formula & space group & case & method & remark & result \\
\hline
reaction Ru(hfac)2* → Ru(CF3C(O)CC(CF3)O)(hfac)* + H* on Ru(0001) & - & hfac: hexafluoroacetylacetonate & harmonic transition-state theory on r2SCAN+rVV10//rev-vdW-DF2 & the same calculation in rev-vdW-DF2 missed its lab check on barriers & log10 of the forward rate constant in s⁻¹ (200 °C) -1.1; log10 of the forward rate constant in s⁻¹ (300 °C) 1.6; log10 of the forward rate constant in s⁻¹ (400 °C) 3.4; log10 of the backward rate constant in s⁻¹ (300 °C, per site at unit coverages) 2.3 \\
hexagonal boron nitride & - & H incorporated on the N sublattice (HN) & HSE06 hybrid DFT & - & distance from the H atom to its nearest neighbour, B (charge +2) 1.43 Å; displacement of the H atom from the lattice site (charge +2) 0.25 Å; distance from the H atom to its nearest neighbour, B (charge 0) 1.18 Å; displacement of the H atom from the lattice site (charge 0) 1.44 Å; distance from the H atom to its nearest neighbour, B (charge -1) 1.17 Å; displacement of the H atom from the lattice site (charge -1) 1.50 Å \\
monoclinic hafnium dioxide & P2$_1$/c & O–O defect pair ($\mathrm{O_{i}}$–$\mathrm{O_{i}}$), charge +2, atom: Hf with 8 O at 2.05 to 2.29 Å, 2.3 Å from the defect & HSE06 ΔSCF on r2SCAN geometries & such values missed their lab check, which had only other elements; the frozen core may make Hf's shifts 10 to 20% too large & core-level Hf 4f binding-energy shift (relative to the perfect crystal) 0.83 eV \\
[Zr(NO$_2$)(OH)$_3$(H$_2$O)$_2$] in water & - & octahedral, singlet, ligand bound by 1 O; ligand, in any protonation state: nitrite & ωB97M-V/SMD//B3LYP-D4 with 12 explicit outer waters & - & total intrinsic atomic orbital charge on the outer waters 0.17 e \\
HBr/Ti(0001), clean surface & - & molecular adsorption, coverage 0.84 nm⁻² & r2SCAN+rVV10 & this method missed its lab check; the slab's magnetism is unchecked; the slab's magnetism is probably much exaggerated; at best metastable, as a reacted form is lower in r2SCAN+rVV10 & adsorption energy (negative if bound) -0.35 eV \\
the Σ11 (77-1)/(-5-57)[1-10] asymmetric tilt grain boundary in diamond-cubic C & - & - & DFT (PBEsol) & not checked against measurements; a lower structure may exist & grain boundary energy 3.255 J/m² \\
RuCp2 adsorbed on hydroxylated bixbyite Y2O3(111), with 3.1 bridging OH per nm² & - & molecular adsorption, coverage 0.52 nm⁻² & r2SCAN+rVV10 & not checked against measurements & adsorption energy (negative if bound) -0.94 eV \\
reaction Co(acac)* + O* → Co* + CH3C(O)2CHC(CH3)O* on Co(0001) & - & acac: acetylacetonate & optB88-vdW//rev-vdW-DF2 & the same calculation in rev-vdW-DF2 missed its lab check; only an estimate, as no saddle converged & activation barrier from the separately adsorbed reactants 1.34 eV \\
V_S near the a-SiO$_2$/1L-MoS$_2$ interface & - & 1.5 Å from interface 1, on the MoS$_2$ monolayer side & r2SCAN+rVV10 & one site in one model; shallow levels aren't counted; includes a wider rearrangement of the stack; a broken-symmetry spin state & stable charge with the Fermi level at the VBM of monolayer MoS2 0.00 e; stable charge with the Fermi level at the CBM of monolayer MoS2 -1 e \\
InGaZnO$_4$ (amorphous, low density, 5.53 g/cm³) & - & In atom (neighbours O at 2.04, 2.15, 2.17, 2.21 and 2.26 Å; nearest metal In at 3.07 Å; 4.82 Å from the defect) at an O vacancy (charge +1; the missing O was bonded to 1 In and 2 Ga; nearest metals Ga at 1.7 Å, In at 1.8 Å, Ga at 2.5 Å, Zn at 3.4 Å and In at 3.4 Å) & HSE06 on r2SCAN geometries & not checked against measurements; a learned potential made the glass; this method's Ga and In couplings were 30 to 70% too small in two measured radicals; the isotropic part lacks core polarization; this form is never the stable one in HSE06 & isotropic ¹¹⁵In hyperfine coupling 119 MHz; principal ¹¹⁵In hyperfine value (smallest in size) 114 MHz; principal ¹¹⁵In hyperfine value (middle in size) 115 MHz; principal ¹¹⁵In hyperfine value (largest in size) 127 MHz \\
reaction Rh(cod)(Cp)* → Rh(cyclo[CCHCHCHCH])(cod)* + H* on Rh(111) precovered with 10.2 H per nm² & - & 1.57 nm² cell, cod: 1,5-cyclooctadiene & rev-vdW-DF2 & the barrier may be too high, as the path starts above the reactants' lowest state & C-H distance in the transition state (breaking bond) 1.50 Å; magnitude of the transition state's imaginary frequency (rigid slab) 521 cm-1; net Bader charge on the adsorbate in the transition state 0.17 e; zero-point correction to the forward barrier -0.13 eV \\
Si(100)-(2×1) with the dangling bond of every dimer atom saturated by one H & - & B atom (bonded to 4 H, and to Si of the surface) of intact adsorbed BH3, surface coverage 0.85 nm⁻² & HSE06 ΔSCF on r2SCAN+rVV10 geometries & its lab check passed, but had no case like this & core-level B 1s binding energy (from the vacuum level of the adsorbate-free surface, calibrated to one measured line) 192.80 eV \\
(10$\bar{1}$0) 180° domain wall in wurtzite Ga$_{0.565}$Sc$_{0.435}$N & - & IDB*-type inversion domain wall (zigzag), one random occupation of a 216-site cell & r2SCAN+rVV10 & - & lattice constant a (of a single domain) 3.347 Å; lattice constant c (of a single domain) 5.145 Å \\
BPSG (Si$_{28}$B$_6$P$_4$O$_{75}$ model, Si:B:P = 14:3:2) & - & one CO molecule, at the bottleneck in one glass model, encircled by 5 Si, 1 B, 1 P and 7 O atoms, centred 2.03 Å from the closest atom of the undistorted host, tightest contact 2.41 Å from guest C to host O & rev-vdW-DF2 on r2SCAN+rVV10 geometries & not checked against measurements; the glass is a bond-switching model & barrier to permeation (highest point of the easiest path through the glass, relative to the free gas) 0.82 eV; barrier to diffusion (highest point of the easiest path through the glass, relative to the lowest site) 1.04 eV \\
hydroxylated α-Al$_2$O$_3$(0001) surface (15.3 bridging OH nm⁻²) & - & reaction O-AlMe2* + O3 → O-AlMe(OOOMe)* (oxidant's insertion; following O-H* + AlMe3 → O-AlMe2* + CH4; the grafted Al is bonded to one O and one OH of the surface), surface cell area 1.37 nm² & transition-state theory on r2SCAN+rVV10 & not checked against measurements; a barrierless path may exist; a lower path may exist; a spin crossing wasn't calculated; its electronic state is in doubt; one determinant describes ozone poorly; the surface has already gained unpaired spins & log10 of the rate constant of crossing the barrier in s⁻¹ (from the adsorbed state, 100 °C) 8.6; log10 of the rate constant of crossing the barrier in s⁻¹ (from the adsorbed state, 200 °C) 9.3; log10 of the rate constant of crossing the barrier in s⁻¹ (from the adsorbed state, 300 °C) 9.8; log10 of the rate constant of crossing the barrier in s⁻¹ (from the adsorbed state, 400 °C) 10.1 \\
reaction Ir(CH2CHCHCH2)Cp(g) + 5/4 NH3(g) → Ir(s) + 3/4 CpH(g) + CH2CHCHCH2(g) + 5/4 HCN(g) + 3/2 H2(g) & - & - & rev-vdW-DF2 & this method missed its lab check, putting depositions too far uphill & electronic reaction energy 1.88 eV; reaction free energy with each gas at 1 bar (200 °C) -0.23 eV; reaction free energy with each gas at 1 bar (300 °C) -0.58 eV; reaction free energy with each gas at 1 bar (400 °C) -0.93 eV \\
gallium(III) nitride (GaN) & - & W incorporated on the Ga sublattice (WGa), net magnetization 1 μB (q = +2), 2 μB (q = +1) & HISS & such values missed their lab check & relaxation energy (charge +2, from the geometry of charge +1) 0.72 eV; Huang Rhys factor (charge +2, from the geometry of charge +1) 12; effective phonon energy (charge +2, along the +2/+1 configuration coordinate) 53 meV; relaxation energy (charge +1, from the geometry of charge +2) 0.71 eV; Huang Rhys factor (charge +1, from the geometry of charge +2) 13; effective phonon energy (charge +1, along the +2/+1 configuration coordinate) 51 meV \\
4H-silicon carbide & - & As–N defect pair (AsSi–NC), 4H polytype, charge +1, spin 1/2, on the hexagonal site of C and the quasi-cubic site of Si, about Cs symmetry, nucleus: N with 3 Si at 1.80 to 1.81 Å, part of the defect, 2.39 Å from the atom with the most spin & HSE06 hybrid DFT & - & net p spin on the atom (in its PAW sphere) 0.162 electrons \\
interstitial C at the Σ75 (3 $\bar{4}$ 0)/(2 $\bar{1}$1 10) 52.2° asymmetric grain boundary in CsCl-type NiAl & - & site at rank 14 of 108 in descending stability according to a machine-learned interatomic potential, solute atoms per area 0.81 nm⁻² & PBEsol + Landauer transport & the same calculation in r2SCAN missed its lab check on pure metals' clean boundaries; may depend on the cell's size; may not be converged & specific resistance added to the clean boundary's 0.043 fΩ m²; specific resistance 0.732 fΩ m²; mean electron reflection probability (incident from the (3 -4 0) grain) 42.9 %; mean electron reflection probability (incident from the (2 -11 10) grain) 43.3 %; Landauer conductance per area 0.5885 ×10¹⁵ S/m² \\
neutral Al atom interacting with a neutral Pt atom in vacuum & - & energies in the center-of-mass system, collision at zero impact parameter, lowest state found & scalar-relativistic ωB97M-V & not checked against measurements & distance of closest approach (at 300 eV) 0.797 Å; distance of closest approach (at 1000 eV) 0.564 Å; distance of closest approach (at 3000 eV) 0.3928 Å \\
isolated Au adatom on an unsupported 1T-PtSe$_2$ monolayer & - & - & dielectric-dependent range-separated hybrid r2SCAN & - & most stable charge with Fermi level in mid gap 0.00 e; highest stable charge 1 e; lowest stable charge -1 e \\
acidic Ta–O hydrolysis (cluster: TaO(OH)$_2$-OTaO(OH)$_2$, model for: Ta$_2$O$_5$, etchant: aq. H$_3$O⁺) & - & 1 further explicit water, etchant at 1 mol/L, hydrolysis & r2SCAN-D4/SMD//B3LYP-D4 & this method missed its lab check; in ωB97M-V/SMD it lies below a neighboring minimum, so is no barrier from that side; includes the metal's uptake of water; the metal may hold too few waters; with so few waters the separated reactants lie too high, so the etchant seems too reactive; forms with a further bridge, which can be much lower, were left out & Gibbs energy of the transition state relative to the separated reactants (Ta-O breaks, 25 °C) 1.1 kJ/mol \\
CoCp2 adsorbed on bare TiN(100) & - & molecular adsorption, coverage 0.86 nm⁻² & r2SCAN+rVV10 & - & deformation energy of the surface 0.11 eV; deformation energy of the adsorbate 0.07 eV; interaction energy of the deformed adsorbate and surface -1.14 eV; nonlocal dispersion term of the adsorption energy -0.51 eV \\
regular O atom near the a-HfO$_2$/a-In$_3$GaZn$_2$O$_8$ interface & - & 3.4 Å into the amorphous HfO2 from interface 2, total charge +1, reaction: O-H → H on another O, sought towards the channel's middle & HSE06 hybrid DFT & one path at one site in one model; the products have a lower arrangement; not checked against measurements & reverse barrier 0.25 eV; reaction energy (final less initial state) 0.00 eV \\
the gas-phase dissociation MoCl2(PMe3)⁻ → MoCl(PMe3)⁻ + Cl & - & - & ωB97M-V//ωB97X-D3(BJ) & not checked against measurements; a ground state's spin is unsure & dissociation energy at 0 K 4.52 eV \\
tetragonal Pd$_5$TlSe & P4/mmm & r2SCAN-relaxed structure & r2SCAN + Boltzmann transport with a constant mean free path & this method missed its lab check & apparent carrier density from the size of the mean Hall coefficient at 295 K 1.65 ×10²² cm⁻³; Hall mobility at 295 K per nm of mean free path 1.95 cm²/(V s) \\
cubic copper (Cu) & Fm$\bar{3}$m & Re_Cu at the 60° 1/2⟨110⟩ dislocation, Burgers vector b = 1/2⟨110⟩, ξ = ⟨110⟩, glide on (111), linear defect density of 1 per 7.6 Å & RPBE on PBEsol geometries & the same calculation in r2SCAN missed its lab check & binding energy to the dislocation (positive if they attract) 0.01 eV \\
amorphous In-Zn mixed oxide with a molar In-to-Zn ratio of 1:5 & - & Zn atom (bonded to 4 O; 3.39 Å from the defect) at interstitial H (charge +1; as a hydroxyl; nearest metals Zn at 2.5 Å, Zn at 2.5 Å, Zn at 2.6 Å, Zn at 2.7 Å and Zn at 2.8 Å) & LAK on r2SCAN geometries & such values missed their lab check; a learned potential made the glass; includes a lasting rearrangement of the glass & quadrupole coupling C_Q of ⁶⁷Zn -16.5 MHz \\
bixbyite indium sesquioxide & - & H incorporated on the O sublattice (HO), in the q = +1 charge state & HSE06 hybrid DFT & rough, as an atom is too loosely held to be harmonic & on-site force constant of H (softest direction) 1.5 eV/Å²; on-site force constant of H (intermediate direction) 2.3 eV/Å²; on-site force constant of H (stiffest direction) 4.3 eV/Å² \\
gaseous HfF4(py) & - & name: tetrafluoro(pyridine)hafnium & ωB97M-V without VV10//ωB97X-D3(BJ) & - & dipole moment 7.82 D \\
isolated Mo adatom on W(211) & - & - & transition-state theory on r2SCAN+rVV10 with PBEsol's prefactor & this method missed its lab check on barriers; the program warned about an electronic state; the slab's magnetism may be an artefact & rate per path of hopping in the easiest direction (25 °C) 0.18 s⁻¹; rate per path of hopping in the easiest direction (100 °C) 83 s⁻¹; rate per path of hopping in the easiest direction (250 °C) 87000 s⁻¹; rate per path of hopping in the easiest direction (400 °C) 4.1e+06 s⁻¹ \\
gaseous RuI2(CO)4⁻ & - & doublet, in loosely held pieces, anion of: tetracarbonyldiiodoruthenium & ωB97X-D3(BJ) & - & zero-point energy 0.864 eV \\